Calculated properties

sapphire (Al2O3), complex formed by Ge substituting for Al and La substituting for Al, charge state -1 by r2SCAN → Bader atomic charge at a single O site (distance to defect centre: 2.9 Å) -1.61 e, Bader atomic charge at a single O site (distance to defect centre: 3.0 Å) -1.63 e, Bader atomic charge at a single O site (distance to defect centre: 3.5 Å) -1.59 e, average net Bader charge of 2 oxygen atoms at a distance of 3.6 Å from the defect centre -1.62 e, Bader atomic charge at a single O site (distance to defect centre: 4.1 Å) -1.64 e, Bader atomic charge at a single Al site (distance to defect centre: 4.1 Å) 2.52 e
OH-terminated m-ZrO2(-111) (4.5 bridging OH nm⁻²), O atom (bonded to N, and to Zr of the surface) of intact adsorbed N2O, coverage 0.75 × 10¹⁴ cm⁻² by r²SCAN on r²SCAN+rVV10 geometries → ground-state partial charge on O from Bader analysis -0.42 e
cubic Y2O3 (space group Ia-3), Hf on Y's site next to a vacancy of O, charge -1, on the Y site with 6 O at 2.25 to 2.33 Å, atom: O with 3 Y at 2.25 to 2.28 Å and 1 Hf at 2.39 Å, 2.4 Å from the defect by r2SCAN (remark: the vacancy's electrons may be shared out unevenly) → ground-state q_Bader(O) -1.48 e, Δq_Bader(O) relative to the pristine bulk -0.01 e
monoclinic HfO2 (space group P2_1/c), complex formed by S substituting for O and Sr substituting for Hf, charge state 0, at the O site coordinated by 3 Hf at 2.04–2.14 Å by r2SCAN → Bader atomic charge at a single O site (distance to defect centre: 3.8 Å) -1.33 e, Bader atomic charge at a single O site (distance to defect centre: 4.3 Å) -1.35 e, Bader atomic charge at a single O site (distance to defect centre: 4.8 Å) -1.33 e